Calculated properties

Q: What does transition-state theory on optB88-vdW//r²SCAN+rVV10 give for the reaction C7H15F3NSi* → CH2* + C6H13F3NSi* at a full inhibitor layer of (dimethylamino)dimethyl(3,3,3-trifluoropropyl)silane (bound by SiMe2(C2H4CF3)(NMe2) → SiC7H15NF3* + ½ H2; 1.9 per nm²) on bare Ru(0001) slab (1.57 nm² cell) (remark: r2SCAN+rVV10 missed its lab check on layers' densities and losses; with estimated vibrations)?
A: The forward activation energy from the Arrhenius equation at 250 °C is 0.22 eV, the log10 of the forward rate constant in s⁻¹ at 250 °C is 10.6 and the log10 of the forward rate per site in s⁻¹ at 250 °C, ignoring the reverse reaction is 10.6.

Q: What does transition-state theory on HSE06-D3(BJ)//r²SCAN+rVV10 give for the reaction C6H6N* + H* → aniline at a full inhibitor layer of aniline (bound by aniline + OH* → C6H6N* + H2O; 4.9 per nm²) on ZnO(0001) (wurtzite, hydroxylated, bridging OH 5.6/nm²) (1.44 nm² cell) (remark: r2SCAN+rVV10 missed its lab check on layers' densities and losses; the initial surface has a lower form; the polar slab has an unscreened field)?
A: The forward activation energy from the Arrhenius equation at 250 °C is 1.86 eV and the log10 of the forward rate constant in s⁻¹ at 250 °C is -4.9.

Q: What does transition-state theory on r²SCAN+rVV10 give for the reaction C3H4F3S* → C3H4F3* + S* at a full inhibitor layer of CF3C2H4SH (bound by CF3C2H4SH → C3H4SF3* + ½ H2; 6.1 per nm²) on bare Cu(111) slab (1.48 nm² cell) (remark: this method missed its lab check on layers' densities and losses; a structure isn't fully relaxed; with estimated vibrations)?
A: The forward activation energy from the Arrhenius equation at 250 °C is 1.51 eV, the log10 of the forward-reaction A-factor (in 1/s) at 250 °C is 13.0, the log10 of the forward rate constant in s⁻¹ at 250 °C is -1.5 and the log10 of the forward rate per site in s⁻¹ at 250 °C, ignoring the reverse reaction is -1.5.

Task: estimate the transition-state theory on HSE06-D3(BJ)//r²SCAN+rVV10 result for the reaction C7H8N* + H* → toluidine at a full inhibitor layer of p-toluidine (bound by toluidine + OH* → C7H8N* + H2O; 4.2 per nm²) on amorphous HfO2 with 6.7 OH per nm² (1.19 nm² cell) (remark: r2SCAN+rVV10 missed its lab check on layers' densities and losses; one patch of a glass that a learned potential made).
Answer: forward activation energy from the Arrhenius equation at 250 °C 0.57 eV, log10 of the forward rate constant in s⁻¹ at 250 °C 7.5, log10 of the reverse rate constant in s⁻¹ at 250 °C 11.1, EA (Arrhenius) for volatile product desorption at 250 °C 1.06 eV and 250 °C desorption rate constant of the gaseous product, as log10(k/s⁻¹) 8.8

Task: estimate the transition-state theory on r²SCAN+rVV10 result for the reaction C2H5S* → C2H5* + S* at a full inhibitor layer of diethyl sulfide (bound by Et2S → C2H5S* + C2H5*; 2.2 per nm²) on clean TiN(100) surface (1.78 nm² cell) (remark: this method missed its lab check on layers' densities and losses; the reference surface relaxed to a lower form; with estimated vibrations).
Answer: forward activation energy from the Arrhenius equation at 250 °C 1.56 eV, log10 of the forward-reaction A-factor (in 1/s) at 250 °C 13.5, log10 of the forward rate constant in s⁻¹ at 250 °C -1.5 and log10 of the forward rate per site in s⁻¹ at 250 °C, ignoring the reverse reaction -1.5